compound, case, theory, remark, log10[uptake rate on Cu(111) / uptake rate on HfO2] at 250 °C, log10[uptake rate on Cu(111) / uptake rate on HfO2] at 350 °C
bare Cu(111) vs. a-HfO2 (6.7 OH/nm²), "initial uptake of HfI4 after the inhibitor acetylacetone (enol) (100 Pa; a layer with a one-molecule gap in each cell wherever it stays), p_precursor = 10 Pa", transition-state theory on optB88-vdW//r2SCAN+rVV10 (no better than guessing on published processes), "r2SCAN+rVV10 missed its lab check on sticking probabilities; first steps on ideal surfaces, not a film's selectivity; one patch of a glass that a learned potential made; this approach missed its lab check on selectivity; uptake on Cu(111) may be too high; uptake on HfO2 is rough", 3.6, 3.1